First-principles data

crystal & space group & theory & energy of formation [eV/atom] \\
\hline
Hf4N3 (hafnium nitride) & No. 12 & PET-MAD-S 1.6 (machine-learned potential) & -1.68 \\